DFT results

According to r²SCANh+SOC, Hg3Zn4Se7 (I-4m2) (on the lattice of Hg3Zn4S7) has a computed band gap Eg of 1.34 eV.
According to DFT (LDA), InSbTeO6 (P312) (remark: doubtful: it relaxed to a cell whose proportions differ from the given one's by over 8%) has a formation energy from the elements of -1.32 eV atom⁻¹.